First-principles data

Calculations on a surface Mo atom (bonded to 10 Mo, and to P of the adsorbate; 0.1 Å above the adsorbate-free surface's top heavy atom) beside reacted PH3 (split into P (on Mo) and 3 × H (on Mo)) on bare Mo(110) surface (surface coverage 0.89 nm⁻²) with r2SCAN+rVV10 (remark: other products may be lower) yield a shortest Mo–Mo bond length of 2.71 Å, a maximum bond distance r_max(Mo–Mo) of 3.18 Å and a surface–adsorbate Mo–P bond length of 2.74 Å.